Computed values

formula, space group, theory, remark, result
Pb2GeSn, R-3m, TM, -, N(E) within ~0.2 eV of EF 0.196 states/eV per atom
Al2NaS3I, Cm, r2SCAN, doubtful, orientationally averaged effective hole mass (harmonic average) 0.767 m₀